First-principles data

| compound | space group | case | method | remark | result |
|---|---|---|---|---|---|
| orthorhombic BIn2Sb3 | No. 44 | - | r2SCAN | doubtful | density of states within about 0.2 eV of the Fermi energy 0.046 states/eV per atom |
| trigonal Ag2GePd | No. 156 | at 5 GPa | PBE | doubtful: the k-mesh, or the interpolation on it, may be too coarse | density of states within about 0.2 eV of the Fermi energy 0.348 states/eV per atom; average vF 6.909 10⁵ m/s |